Calculated properties

[r2SCAN+rVV10] rocksalt-structured ZnO with substitutional Cd at a cation fraction of 33.3%, relaxed lattice parameters and positions (zero stress), one Zn₃₂Cd₁₆O₄₈ SQS, no configurational averaging: mean Bader net atomic charge on zinc = 1.32 e, mean Bader net atomic charge on cadmium = 1.26 e, mean Bader net atomic charge on oxygen = -1.30 e